{"formula": "Ag₅Ba₂BiS₃Se₃", "sg": "No. 8", "xc": "r²SCAN", "average nearest-neighbor distance around S (CN = 5) [angstrom]": 2.821, "average nearest-neighbor distance around Se (CN = 5) [angstrom]": 2.874}
{"formula": "Cl₂La₂SSe", "sg": "No. 31", "xc": "r²SCAN", "average nearest-neighbor distance around S (CN = 5) [angstrom]": 3.129}
{"formula": "ordered YAgTe₀.₅S₀.₅Se", "sg": "No. 8", "xc": "r²SCAN", "average nearest-neighbor distance around S (CN = 5) [angstrom]": 2.726, "average nearest-neighbor distance around Te (CN = 5) [angstrom]": 2.961}
{"formula": "Cu₄STe₃Ti", "sg": "No. 8", "xc": "HSE", "average nearest-neighbor distance around S (CN = 5) [angstrom]": 2.337, "average nearest-neighbor distance around Te (CN = 5) [angstrom]": 2.625}